Simulation summary

formula  symmetry  case  method  result
orthorhombic lead zinc oxide PbZn2O3  Immm  at 2.5 GPa  HSE  CBM effective mass 0.81 mₑ
Ta16AlGa  C2/m  at 5 GPa  GGA-PBEsol  cell volume per atom 17 Å³ per atom
monoclinic Ge3La4Se3Y2  C2/m  -  PET-OMat-S (machine-learned potential)  cell volume per atom 28 Å³ per atom
Ti3HfNb2GeSi2  Amm2  -  LDA  D(E) averaged from about 0.2 eV below to about 0.2 eV above EF 0.449 states/eV per atom
triclinic ordered OsSbTe0.5S0.5  P-1  ε_[010] = -3.6%, uniaxial  r²SCAN  hole effective mass mh* harmonically averaged over directions 0.605 mₑ; ΔE vs. the undeformed cell 19.31 meV/atom; σ (uniaxial, tension positive) -8.334 GPa
rhombohedral titanium tin sulfide TiSn3S8  R-3m  -  GGA-PBEsol  E_form -0.6 eV per atom
Mo2Co3Si4  Imm2  +3.6% biaxial strain in the (001) plane, other dimensions held  MACE-MPA-0 (machine-learned potential)  ΔE vs. the undeformed cell 45.81 meV/atom; mean in-plane stress σ∥ (positive = tensile) 13.55 GPa
Rh2ZnPdBi8  Fmmm  -  r2SCAN+D3(BJ)-ATM  cell volume per atom 26 Å³ per atom
Nb5MoSi2  P-4m2  on the lattice of V5MoSi2  LDA  D(E) averaged from about 0.2 eV below to about 0.2 eV above EF 0.778 states/eV per atom
tetragonal intermetallic IrRhIn4  P4/mmm  -  PBEsol+DMFT  maximum long-time d-shell magnetic moment in the paramagnetic phase 0.039 μ_B; maximum instantaneous local moment of a d shell 1.095 μ_B; quasiparticle mass enhancement 1.025
hexagonal rubidium zinc phosphide RbZnP  P-6m2  -  r2SCAN+D3(BJ)+SOC  cell volume per atom 26 Å³ per atom
tetragonal lanthanum copper oxytelluride  P4/nmm  -  r2SCAN+D4  hole effective mass mh* harmonically averaged over directions 0.473 mₑ